## amorphous Hf0.5Zr0.5O2 on an amorphous SiO2 substrate, interstitial H (charge +2; spin moment 1 μB; 5.0 Å into the amorphous Hf0.5Zr0.5O2 from the interface; nearest its centre are H at 0.0 Å, O at 1.0 Å and O at 2.1 Å) in a stack
PBEsol on HSE06 geometries results
remark: atoms' shifts narrowly missed their lab check; one small model of the interface
change in initial-state O 1s binding energy caused by the defect at one atom 2.8 Å from its centre: 1.48 eV
change in initial-state O 1s binding energy caused by the defect at one atom 3.0 Å from its centre: 0.39 eV
defect-induced O 1s core-level binding energy shift (initial-state approximation, single atom at 3.1 Å from the defect centre, 3rd highest in value of 3 groups there): 0.23 eV
defect-induced ΔE_B(O 1s) (initial state, one atom 3.1 Å from the defect center, 2nd highest of 3 distinct values there): 0.29 eV
defect-induced initial-state O 1s binding-energy shift for one atom 3.1 Å from the defect center (highest value among 3 site types at that distance): 0.36 eV
change in initial-state Zr 3d binding energy caused by the defect at one atom 3.1 Å from its centre: 0.51 eV

## amorphous HfO2 on an amorphous InGaZnO4 substrate, O vacancy with added 2 H (charge +4; 5.3 Å into the amorphous HfO2 from the interface; nearest its centre are O at 2.0 Å, Hf at 2.2 Å and H at 2.3 Å) in a stack
PBEsol on HSE06 geometries results
remark: atoms' shifts narrowly missed their lab check; one small model of the interface; includes a wider rearrangement of the stack; the passivant doesn't stay bonded at the defect
change in initial-state O 1s binding energy caused by the defect at one atom 2.0 Å from its centre: 0.77 eV
change in initial-state Hf 4f binding energy caused by the defect at one atom 2.2 Å from its centre: 0.68 eV
change in initial-state O 1s binding energy caused by the defect at one atom 2.3 Å from its centre: 1.35 eV
change in initial-state Hf 4f binding energy caused by the defect at one atom 2.3 Å from its centre: 0.23 eV
change in initial-state O 1s binding energy caused by the defect at one atom 2.4 Å from its centre: 0.68 eV
change in initial-state O 1s binding energy caused by the defect at one atom 2.6 Å from its centre: 1.38 eV

## orthorhombic Hf0.5Zr0.5O2 between TiN(111) electrodes, La on Zr's site (2.5 Å into the orthorhombic Hf0.5Zr0.5O2 from the electrode's outer plane that the polarization points towards; nearest its centre are La at 0.0 Å, O at 2.3 Å and O at 2.4 Å) in a stack
PBEsol on r2SCAN geometries results
remark: atoms' shifts narrowly missed their lab check; one small model of the interface; the stack's own moments are left out
change in initial-state O 1s binding energy caused by the defect at one atom 2.3 Å from its centre: -0.25 eV
defect-induced ΔE_B(O 1s) (initial state, averaged over 2 atoms 2.4 Å from the defect center, lower of 2 distinct values there): -0.28 eV
defect-induced O 1s core-level binding energy shift (initial-state approximation, single atom at 2.4 Å from the defect centre, higher-valued of 2 groups there): -0.17 eV
change in initial-state O 1s binding energy caused by the defect at one atom 2.5 Å from its centre: -0.20 eV
change in initial-state O 1s binding energy caused by the defect at one atom 2.6 Å from its centre: -0.12 eV
change in initial-state Ti 2p binding energy caused by the defect at one atom 3.0 Å from its centre: -0.15 eV

## amorphous ZrO2 on an amorphous Al2O3 substrate, O vacancy (charge +2; 0.9 Å into the amorphous Al2O3 from the interface; nearest its centre are O at 1.7 Å, Zr at 2.5 Å and O at 2.7 Å) in a stack
PBEsol on HSE06 geometries results
remark: atoms' shifts narrowly missed their lab check; one small model of the interface; includes a wider rearrangement of the stack; atoms move off their sites
change in initial-state O 1s binding energy caused by the defect at one atom 1.7 Å from its centre: 0.69 eV
change in initial-state Zr 3d binding energy caused by the defect at one atom 2.5 Å from its centre: -0.16 eV
change in initial-state O 1s binding energy caused by the defect at one atom 2.7 Å from its centre: 0.47 eV
change in initial-state O 1s binding energy caused by the defect at one atom 2.8 Å from its centre: 0.23 eV
change in initial-state Al 2p binding energy caused by the defect at one atom 2.9 Å from its centre: 0.40 eV
change in initial-state O 1s binding energy caused by the defect at one atom 3.0 Å from its centre: 0.43 eV

## monoclinic HfO2(010) between Pt(111) electrodes, O vacancy (4.1 Å into the monoclinic HfO2(010) from the electrode's outer plane; nearest its centre are O at 0.5 Å, Hf at 1.9 Å and Hf at 2.2 Å) in a stack
PBEsol on r2SCAN geometries results
remark: atoms' shifts narrowly missed their lab check; one small model of the interface; atoms move off their sites; the defect has rebonded away from its first site
defect-induced O 1s core-level binding energy shift (initial-state approximation, single atom at 2.6 Å from the defect centre, higher-valued of 2 groups there): 0.19 eV
change in initial-state O 1s binding energy caused by the defect at one atom 2.7 Å from its centre: 0.14 eV
defect-induced O 1s core-level binding energy shift (initial-state approximation, mean of 2 atoms at 2.8 Å from the defect centre): 0.08 eV
change in initial-state O 1s binding energy caused by the defect at one atom 3.0 Å from its centre: 0.08 eV
change in initial-state O 1s binding energy caused by the defect at one atom 3.3 Å from its centre: 0.02 eV
change in initial-state Hf 4f binding energy caused by the defect at one atom 3.3 Å from its centre: 0.07 eV

## monoclinic ZrO2(010) sandwiched between TiN(001) electrodes with an excess of 5.5 O atoms/nm², N on O's site (0.7 Å outside the electrode's outer plane; nearest its centre are N at 0.0 Å, N at 1.4 Å and Ti at 2.0 Å) in a stack
PBEsol on r2SCAN geometries results
remark: atoms' shifts narrowly missed their lab check; one small model of the interface; includes a wider rearrangement of the stack; atoms move off their sites
defect-induced ΔE_B(O 1s) (initial state, one atom 2.8 Å from the defect center, 2nd highest of 3 distinct values there): 0.05 eV
defect-induced initial-state O 1s binding-energy shift for one atom 2.8 Å from the defect center (highest value among 3 site types at that distance): 0.19 eV
change in initial-state Ti 2p binding energy caused by the defect at one atom 2.8 Å from its centre: -0.05 eV
change in initial-state N 1s binding energy caused by the defect at one atom 2.8 Å from its centre: -0.27 eV
change in initial-state Ti 2p binding energy caused by the defect at one atom 2.9 Å from its centre: -0.60 eV
change in initial-state Ti 2p binding energy caused by the defect at one atom 3.0 Å from its centre: -0.07 eV

## Ge(001)–HfO2 interface, Ge dangling bond (backed by two Ge and one O) with added Cl (charge 0; 0.1 Å into the amorphous HfO2 from the interface; nearest its centre are Cl at 1.1 Å, Ge at 1.1 Å and O at 2.2 Å) in a stack
PBEsol on HSE06 geometries results
remark: atoms' shifts narrowly missed their lab check; one small model of the interface
initial-state contribution to the defect-induced O 1s binding-energy shift ΔE_B of an individual atom 3.6 Å from the defect center (algebraically lower of 2 distinct shifts at that distance): -0.28 eV
defect-induced O 1s core-level binding energy shift (initial-state approximation, single atom at 3.6 Å from the defect centre, higher-valued of 2 groups there): -0.03 eV
change in initial-state Ge 2p binding energy caused by the defect at one atom 3.7 Å from its centre: 0.05 eV
change in initial-state O 1s binding energy caused by the defect at one atom 3.7 Å from its centre: 0.01 eV
change in initial-state Hf 4f binding energy caused by the defect at one atom 3.8 Å from its centre: -0.05 eV
change in initial-state O 1s binding energy caused by the defect at one atom 3.9 Å from its centre: -0.01 eV

## Al2O3/GaN(0001) stack, O vacancy with added 2 H (charge +4; 1.7 Å into the amorphous Al2O3 from the interface at the Ga face (0001) of GaN; nearest its centre are O at 1.0 Å, Al at 1.4 Å and H at 2.0 Å) in a stack
PBEsol on HSE06 geometries results
remark: atoms' shifts narrowly missed their lab check; one small model of the interface; the glass has partly ordered; includes a wider rearrangement of the stack; the passivant doesn't stay bonded at the defect
change in initial-state O 1s binding energy caused by the defect at one atom 1.0 Å from its centre: 1.70 eV
change in initial-state Al 2p binding energy caused by the defect at one atom 1.4 Å from its centre: 2.04 eV
change in initial-state O 1s binding energy caused by the defect at one atom 2.2 Å from its centre: 3.05 eV
change in initial-state Al 2p binding energy caused by the defect at one atom 2.3 Å from its centre: 2.02 eV
initial-state contribution to the defect-induced O 1s binding-energy shift ΔE_B of an individual atom 2.5 Å from the defect center (algebraically lower of 2 distinct shifts at that distance): 1.68 eV
defect-induced O 1s core-level binding energy shift (initial-state approximation, single atom at 2.5 Å from the defect centre, higher-valued of 2 groups there): 2.76 eV

## amorphous SiO2 on an amorphous InGaZnO4 substrate, interstitial O (charge +1; spin moment 1 μB; 2.7 Å into the amorphous InGaZnO4 from the interface; nearest its centre are O at 0.0 Å, O at 1.3 Å and In at 2.4 Å) in a stack
PBEsol on HSE06 geometries results
remark: atoms' shifts narrowly missed their lab check; one small model of the interface; includes a wider rearrangement of the stack
change in initial-state O 1s binding energy caused by the defect at one atom 1.3 Å from its centre: 3.05 eV
change in initial-state In 3d binding energy caused by the defect at one atom 2.4 Å from its centre: -0.14 eV
change in initial-state In 3d binding energy caused by the defect at one atom 2.5 Å from its centre: -0.12 eV
change in initial-state O 1s binding energy caused by the defect at one atom 2.6 Å from its centre: 0.03 eV
initial-state contribution to the defect-induced O 1s binding-energy shift ΔE_B of an individual atom 2.9 Å from the defect center (algebraically lower of 2 distinct shifts at that distance): -0.50 eV
defect-induced O 1s core-level binding energy shift (initial-state approximation, single atom at 2.9 Å from the defect centre, higher-valued of 2 groups there): 0.03 eV

## Hf0.5Zr0.5O2/SiO2 on Si(001), O vacancy (charge 0; 0.8 Å into the amorphous SiO2 from the SiO2/Hf0.5Zr0.5O2 interface nearest the channel's lower face; nearest its centre are O at 0.8 Å, Si at 2.1 Å and Hf at 2.2 Å) in a stack
PBEsol on HSE06 geometries results
remark: atoms' shifts narrowly missed their lab check; one small model of the interface; atoms move off their sites
defect-induced O 1s core-level binding energy shift (initial-state approximation, single atom at 3.3 Å from the defect centre, higher-valued of 2 groups there): 0.11 eV
change in initial-state Si 2p binding energy caused by the defect at one atom 3.3 Å from its centre: -0.02 eV
change in initial-state Si 2p binding energy caused by the defect at one atom 3.4 Å from its centre: 0.04 eV
change in initial-state Si 2p binding energy caused by the defect at one atom 3.9 Å from its centre: -0.65 eV
change in initial-state O 1s binding energy caused by the defect at one atom 3.9 Å from its centre: 0.00 eV

## monoclinic HfO2(001) between Ti3AlC(001) electrodes, Si on Hf's site (2.9 Å into the monoclinic HfO2(001) from the electrode's outer plane; nearest its centre are Si at 0.0 Å, O at 1.6 Å and O at 1.6 Å) in a stack
PBEsol on r2SCAN geometries results
remark: atoms' shifts narrowly missed their lab check; one small model of the interface; the stack's own moments are left out
initial-state contribution to the defect-induced O 1s binding-energy shift ΔE_B of an individual atom 1.6 Å from the defect center (algebraically lower of 2 distinct shifts at that distance): 0.43 eV
defect-induced O 1s core-level binding energy shift (initial-state approximation, mean of 2 atoms at 1.6 Å from the defect centre, higher-valued of 2 groups there): 0.54 eV
change in initial-state O 1s binding energy caused by the defect at one atom 1.7 Å from its centre: 0.60 eV
change in initial-state O 1s binding energy caused by the defect at one atom 3.0 Å from its centre: -0.60 eV
change in initial-state Hf 4f binding energy caused by the defect at one atom 3.0 Å from its centre: 0.35 eV
initial-state contribution to the defect-induced O 1s binding-energy shift ΔE_B of an individual atom 3.2 Å from the defect center (algebraically lower of 2 distinct shifts at that distance): -0.45 eV

## SiO2/GaN(1-100) stack, N vacancy (charge +3; 0.6 Å into the GaN from the interface; nearest its centre are O at 0.3 Å, Ga at 2.0 Å and Ga at 2.0 Å) in a stack
PBEsol on HSE06 geometries results
remark: atoms' shifts narrowly missed their lab check; one small model of the interface; includes a wider rearrangement of the stack; atoms move off their sites
change in initial-state O 1s binding energy caused by the defect at one atom 0.3 Å from its centre: 2.92 eV
initial-state contribution to the defect-induced Ga 2p binding-energy shift ΔE_B of an individual atom 2.0 Å from the defect center (algebraically lower of 2 distinct shifts at that distance): 1.23 eV
defect-induced Ga 2p core-level binding energy shift (initial-state approximation, single atom at 2.0 Å from the defect centre, higher-valued of 2 groups there): 2.21 eV
change in initial-state Ga 2p binding energy caused by the defect at one atom 2.1 Å from its centre: 1.05 eV
change in initial-state O 1s binding energy caused by the defect at one atom 2.9 Å from its centre: 2.71 eV
change in initial-state Si 2p binding energy caused by the defect at one atom 3.0 Å from its centre: 3.26 eV

## monoclinic HfO2(010) between Mo(110) electrodes, O vacancy (4.0 Å into the monoclinic HfO2(010) from the electrode's outer plane; nearest its centre are Hf at 2.1 Å, Hf at 2.2 Å and Hf at 2.3 Å) in a stack
PBEsol on r2SCAN geometries results
remark: atoms' shifts narrowly missed their lab check; one small model of the interface
change in initial-state O 1s binding energy caused by the defect at one atom 3.7 Å from its centre: -0.05 eV
initial-state contribution to the defect-induced O 1s binding-energy shift ΔE_B of an individual atom 3.8 Å from the defect center (algebraically lower of 2 distinct shifts at that distance): -0.04 eV
defect-induced O 1s core-level binding energy shift (initial-state approximation, single atom at 3.8 Å from the defect centre, higher-valued of 2 groups there): 0.04 eV

## Al2O3 on cation-terminated In0.5Ga0.5As(001), Ga dangling bond (backed by two As and one O) with Si in place of the Ga (charge +2; 0.9 Å into the In0.5Ga0.5As from the interface; nearest its centre are Si at 0.0 Å, O at 1.6 Å and As at 2.3 Å) in a stack
PBEsol on HSE06 geometries results
remark: atoms' shifts narrowly missed their lab check; one small model of the interface; the alloy is an ordered stand-in; includes a wider rearrangement of the stack; the defect has rebonded away from its first site
change in initial-state O 1s binding energy caused by the defect at one atom 4.2 Å from its centre: 0.32 eV
change in initial-state Ga 2p binding energy caused by the defect at one atom 4.3 Å from its centre: 0.47 eV
change in initial-state As 3d binding energy caused by the defect at one atom 4.4 Å from its centre: 0.39 eV
change in initial-state O 1s binding energy caused by the defect at one atom 4.4 Å from its centre: 0.42 eV

## Hf0.5Zr0.5O2 (orthorhombic) between two W(001) contacts, O vacancy (2.0 Å into the orthorhombic Hf0.5Zr0.5O2 from the electrode's outer plane that the polarization points towards; nearest its centre are W at 2.0 Å, O at 2.1 Å and Hf at 2.2 Å) in a stack
PBEsol on r2SCAN geometries results
remark: atoms' shifts narrowly missed their lab check; one small model of the interface
change in initial-state O 1s binding energy caused by the defect at one atom 3.2 Å from its centre: -0.12 eV
change in initial-state O 1s binding energy caused by the defect at one atom 3.3 Å from its centre: -0.41 eV
defect-induced Zr 3d core-level binding energy shift (initial-state approximation, mean of 2 atoms at 3.4 Å from the defect centre): 0.06 eV
change in initial-state O 1s binding energy caused by the defect at one atom 3.4 Å from its centre: -0.06 eV
change in initial-state W 4f binding energy caused by the defect at one atom 3.5 Å from its centre: 0.01 eV
change in initial-state W 4f binding energy caused by the defect at one atom 3.6 Å from its centre: -0.06 eV

## monoclinic HfO2(010) sandwiched between TiN(001) electrodes with an excess of 7.5 O atoms/nm², interstitial F (0.6 Å outside the electrode's outer plane; nearest its centre are F at 0.0 Å, Ti at 2.0 Å and Ti at 2.1 Å) in a stack
PBEsol on r2SCAN geometries results
remark: atoms' shifts narrowly missed their lab check; one small model of the interface; includes a wider rearrangement of the stack; atoms move off their sites
defect-induced O 1s core-level binding energy shift (initial-state approximation, single atom at 2.5 Å from the defect centre, higher-valued of 2 groups there): -0.04 eV
change in initial-state O 1s binding energy caused by the defect at one atom 2.6 Å from its centre: -0.02 eV
change in initial-state Hf 4f binding energy caused by the defect at one atom 2.7 Å from its centre: 0.26 eV
change in initial-state O 1s binding energy caused by the defect at one atom 2.9 Å from its centre: -0.01 eV
change in initial-state N 1s binding energy caused by the defect at one atom 3.0 Å from its centre: -0.26 eV
change in initial-state Ti 2p binding energy caused by the defect at one atom 3.0 Å from its centre: 0.02 eV